First-principles data

We ran r2SCAN on Sr2GaNbO6 (#87) and found that its highest phonon frequency is 834 cm-1, its mean phonon frequency is 321 cm-1, its Debye temperature of the mean phonon frequency is 615 K, its widest phonon gap is 122 cm-1, its zero point energy is 59.7 meV/atom and its isochoric specific heat at 298 K is 0.460 J/(g K).

When free holes in AgCuGa2Te2Se2 (#5) is calculated with HSE06 + SOC, the highest power factor over relaxation time (300 K) is 7.4 ×10¹⁰ W/(m K² s), the highest power factor over relaxation time (600 K) is 27 ×10¹⁰ W/(m K² s) and the highest power factor over relaxation time (900 K) is 47 ×10¹⁰ W/(m K² s).

We ran r2SCAN+rVV10 and r2SCAN on Sr(OH)Cl·4H2O (#2) and found that its electron Frohlich coupling is 3.94, its electron polaron binding is 193 meV, its electron polaron mass is 1.3 m_e and its mean longitudinal polar phonon is 46 meV.

We ran HSE06 + SOC on conduction electrons in CuScTe2 (#12) and found that its Seebeck coefficient at 300 K (doping 1e+18 per cm³) is -545 μV/K, its Seebeck coefficient at 300 K (doping 1e+19 per cm³) is -349 μV/K, its Seebeck coefficient at 300 K (doping 1e+20 per cm³) is -171 μV/K and its Seebeck coefficient at 300 K (doping 1e+21 per cm³) is -68 μV/K.

We ran r2SCAN on SrHfGe2O7 (#5) and found that its highest polar longitudinal frequency is 884 cm-1.

We ran r2SCAN + SOC on holes in Ba2Bi2S5 (C2/m) (remark: The undoped crystal's own electrons and holes change the coefficient by 10 μV/K or more up to 10¹⁸ per cm³ at 900 K, and the second set's often at heavier doping and lower temperature too. Those values hang on the gap, and on giving electrons and holes the same relaxation time. r2SCAN usually makes a gap too narrow. HSE06 gives these bands a gap of 1.28 eV) and found that its highest power factor over relaxation time (300 K) is 27 ×10¹⁰ W/(m K² s), its highest power factor over relaxation time (600 K) is 63 ×10¹⁰ W/(m K² s) and its highest power factor over relaxation time (900 K) is 86 ×10¹⁰ W/(m K² s).

When free holes in C10H26IKN2O6 (#2) is calculated with r2SCAN + SOC (remark: The holes are so heavy that they may hop rather than move in bands, which the calculation assumes), the Seebeck coefficient at 900 K (doping 1e+18 per cm³) is 782 μV/K, the Seebeck coefficient at 900 K (doping 1e+19 per cm³) is 584 μV/K, the Seebeck coefficient at 900 K (doping 1e+20 per cm³) is 385 μV/K and the Seebeck coefficient at 900 K (doping 1e+21 per cm³) is 180 μV/K.

When MgPt5P (#123) is calculated with PBEsol + SOC, the phonon energy below which half of the resistivity at 77 K lies is 12 meV.